Computed values

At the DFT-r2SCAN level, Ba1 Ge3 Ir1 in P4/nmm, tetragonal shows a net magnetic moment of 0.0 μB/atom. According to r2SCAN+rVV10, Pd3 Te2 in Cmcm, orthorhombic has a formation energy of -0.3 eV/atom. According to r2SCAN-L, C1 Mg2 Mo2 in P-3m1, trigonal has a net magnetic moment of 0.0 μB/atom. At the DFT-r2SCAN level, TlGd4Al3Ta2O16 in P21/c shows a formation energy of -3.3 eV/atom.